Calculated properties

When Ca2BiO4 (Fd-3m) is calculated with r2SCAN, the electrons per atom (filled shells, Bi 6s) is 1.4, the band centre from the valence band top (filled shells, Bi 6s) is -8.70 eV, the electrons per atom (filled shells, Bi 6p) is 1.3, the band centre from the valence band top (filled shells, Bi 6p) is -4.02 eV, the electrons per atom (filled shells, O 2p) is 5.2 and the band centre from the valence band top (filled shells, O 2p) is -2.48 eV.
When rhombohedral Co3Zn2Ga2 (R-3m, rhombohedral) is calculated with r2SCAN, the electrons per atom (filled shells, Ga 4p) is 2.6 and the band centre from the Fermi level (filled shells, Ga 4p) is -3.89 eV.
When monoclinic Ba2CeThS6 (P21/c, monoclinic) is calculated with r²SCAN+rVV10, the electrons per atom (filled shells, Ba 5p) is 6.0, the band centre from the valence band top (filled shells, Ba 5p) is -11.68 eV, the electrons per atom (filled shells, Ce 5d) is 2.2, the electrons per atom (filled shells, Ce 4f) is 1.0, the band centre from the valence band top (filled shells, Ce 4f) is -0.64 eV and the electrons per atom (filled shells, Th 6d) is 2.3.
We ran r2SCAN on Ce2ThO6 (Immm) and found that its electrons per atom (filled shells, Ce 5d) is 1.3, its band centre from the valence band top (filled shells, Ce 5d) is -2.52 eV, its electrons per atom (filled shells, Ce 4f) is 0.9, its band centre from the valence band top (filled shells, Ce 4f) is -1.03 eV, its electrons per atom (filled shells, Th 6d) is 1.3 and its band centre from the valence band top (filled shells, Th 6d) is -2.58 eV.
We ran r²SCAN+U on orthorhombic RbNa2TiF6 (Pnnm, orthorhombic) and found that its electrons per atom (filled shells, Rb 4p) is 6.0, its band centre from the valence band top (filled shells, Rb 4p) is -11.35 eV, its electrons per atom (filled shells, Ti 3d) is 2.0, its band centre from the valence band top (filled shells, Ti 3d) is -3.68 eV, its electrons per atom (filled shells, F 2p) is 5.7 and its band centre from the valence band top (filled shells, F 2p) is -5.62 eV.
When hexagonal LuCuSi (P63/mmc, hexagonal) is calculated with r2SCAN, the electrons per atom (filled shells, Lu 5d) is 2.3, the band centre from the Fermi level (filled shells, Lu 5d) is -3.15 eV, the electrons per atom (filled shells, Lu 4f) is 14, the band centre from the Fermi level (filled shells, Lu 4f) is -5.02 eV, the electrons per atom (filled shells, Cu 3d) is 9.7 and the band centre from the Fermi level (filled shells, Cu 3d) is -3.79 eV.
We ran r2SCAN on hexagonal Hf6RuIn2 (P-62m, hexagonal) and found that its electrons per atom (filled shells, Hf 5d) is 3.0, its band centre from the Fermi level (filled shells, Hf 5d) is -1.70 eV, its electrons per atom (filled shells, Ru 4d) is 7.3, its band centre from the Fermi level (filled shells, Ru 4d) is -2.86 eV, its electrons per atom (filled shells, In 5s) is 1.1 and its band centre from the Fermi level (filled shells, In 5s) is -6.08 eV.
When tetragonal SrBi3O4Cl3 (I4mm, tetragonal) is calculated with r²SCAN+rVV10, the electrons per atom (filled shells, Bi 6s) is 1.8, the band centre from the valence band top (filled shells, Bi 6s) is -9.48 eV, the electrons per atom (filled shells, Bi 6p) is 1.4, the band centre from the valence band top (filled shells, Bi 6p) is -4.47 eV, the electrons per atom (filled shells, O 2p) is 5.0 and the band centre from the valence band top (filled shells, O 2p) is -3.12 eV.
We ran r2SCAN on Y4Al3Sn (Pmm2) and found that its electrons per atom (filled shells, Sn 5p) is 3.1 and its band centre from the Fermi level (filled shells, Sn 5p) is -2.49 eV.
We ran r2SCAN on hexagonal Hf6CrGa2 (P-62m, hexagonal) and found that its electrons per atom (filled shells, Hf 5d) is 3.0, its band centre from the Fermi level (filled shells, Hf 5d) is -1.60 eV, its electrons per atom (filled shells, Cr 3d) is 5.1, its band centre from the Fermi level (filled shells, Cr 3d) is -1.97 eV, its electrons per atom (filled shells, Ga 4s) is 1.1 and its band centre from the Fermi level (filled shells, Ga 4s) is -6.58 eV.
We ran r2SCAN on monoclinic Pt3Bi2Sb2 (P21/c, monoclinic) and found that its electrons per atom (filled shells, Pt 5d) is 9.0, its band centre from the Fermi level (filled shells, Pt 5d) is -3.71 eV, its electrons per atom (filled shells, Bi 6s) is 1.9, its band centre from the Fermi level (filled shells, Bi 6s) is -11.11 eV, its electrons per atom (filled shells, Bi 6p) is 3.1 and its band centre from the Fermi level (filled shells, Bi 6p) is -3.42 eV.
When Ba4Y2Cu5PdO14 (Fmmm) is calculated with r²SCAN+U, the electrons per atom (filled shells, Pd 4d) is 8.3, the band centre from the Fermi level (filled shells, Pd 4d) is -3.16 eV, the electrons per atom (filled shells, O 2p) is 5.1 and the band centre from the Fermi level (filled shells, O 2p) is -2.49 eV.